Computed values

| formula | symmetry | case | method | remark | result |
|---|---|---|---|---|---|
| YScZn4 | C2/m | - | PET-OMat-S (machine-learned potential) | - | formation enthalpy -0.24 eV atom⁻¹ |
| tetragonal Na₂TlNbO₄ | I4̄2m, #121 | -1% (001) biaxial strain | r2SCAN | - | volume per atom 16.5 Å³ per atom |
| orthorhombic Ta₂HfAsP₂ | Amm2, #38 | - | PET-MAD-S 1.6 (machine-learned potential) | - | bulk modulus 156 GPa |
| trigonal ZrMn₂O₆ | P3̄1m, #162 | at 2.5 gigapascals | r2SCAN | not the ground state | volume per atom 10.2 Å³ per atom |
| alpha-Sn | Fd-3m | - | PBEsol | - | density of states N(E) averaged over approximately EF ± 0.2 eV 0.068 states/eV per atom |
| cubic LaPd₂ | Fd3̄m, #227 | - | r2SCAN | - | volume per atom 20.0 Å³ per atom |
| tetragonal Sn₂PbSi | I4̄2d, #122 | +1% uniaxial deformation along [110] | PBEsol | - | volume per atom 32.0 Å³ per atom |
| monoclinic Ga₄Te₃SSe₂ | Cm, #8 | - | HSE06 | - | mass density 4.381 g/cm^3; nearest-neighbor distance averaged over all atoms 2.438 angstrom; lattice parameter a 13.41 angstrom; unit cell dimension b 7.420 angstrom; unit cell dimension c 7.381 angstrom; conventional unit cell angle β 118.5 degrees |
| cubic Ta₂CrFe | Fm3̄m, #225 | +1% (001) biaxial strain | PET-OMat-S (machine-learned potential) | without LO-TO splitting | highest-frequency Γ mode without LO–TO splitting 276 cm^-1 |
| K2NiF4-type Ca₂SiO₄ | - | +2% (100) biaxial strain | BEEF-vdW | without LO-TO splitting | highest-frequency Γ mode without LO–TO splitting 718 cm^-1 |
| Ca3At2I4 | P-1 | - | r²SCAN-L | doubtful: it includes the strain energy of another functional's geometry | formation enthalpy -1.89 eV atom⁻¹ |
| triclinic HgTlAlSeTe₃ | P1, #1 | - | PBEsol | without LO-TO splitting | highest-frequency Γ mode without LO–TO splitting 337 cm^-1 |
| tetragonal Hf₂ZrCuN | P4/mmm, #123 | - | PBEsol | - | bulk modulus 167 GPa |
| BaRuZnGe2 | I-4m2 | - | r2SCAN | - | electron-phonon resistivity at 300 K 40.1 μΩ·cm |
| orthorhombic Cu₂ZnSiS₂Se₂ | Fmm2, #42 | -1% (001) biaxial strain | BLYP | - | ΔE vs. the undeformed cell 1.193 meV per atom; mean biaxial stress (tension positive) -0.843 GPa |
| triclinic CsRbHOCl | P1, #1 | +1.5% biaxial strain in (001), no Poisson relaxation | r2SCAN | - | computed E_gap 3.72 eV |
| tetragonal KVF₂Cl₂ | P4/mmm, #123 | - | PET-OMat-S (machine-learned potential) | - | Hill shear modulus 21.69 GPa; isotropic Young's modulus in the Voigt–Reuss–Hill (VRH) scheme 55.87 GPa; C11 125.7 GPa; C12 14.79 GPa; C13 14.84 GPa; C33 69.57 GPa |
| tetragonal ordered In₀.₄Ga₀.₆Sb | I4̄m2, #119 | - | PBEsol | - | formation enthalpy -0.09 eV atom⁻¹ |
| Ba4MgTe5 | I4/mmm | - | PBEsol | - | volume per atom 39.2 Å³ per atom |
| trigonal MgAs₂O₆ | P3̄1m, #162 | -2.4% uniaxial deformation along [112̄0] | HSE06 | - | computed smallest direct gap 5.827 eV; ΔE vs. the undeformed cell 6.028 meV per atom; uniaxial stress (+ tensile, − compressive) -8.073 GPa |
| tetragonal ordered Mg₀.₈Zn₀.₂O | I4/m, #87 | - | LDA (VWN) | - | CBM effective mass 0.33 mₑ |
| rhombohedral ordered In₀.₂₅Ga₀.₇₅N | R3m, #160 | - | r2SCAN | - | volume per atom 12.4 Å³ per atom |
| rhombohedral CdPb₂As₂ | R3̄m, #166 | - | rev-vdW-DF2 | - | volume per atom 26.9 Å³ per atom |
| LiGeP | R3m | - | TASK | - | CBM effective mass 0.31 mₑ |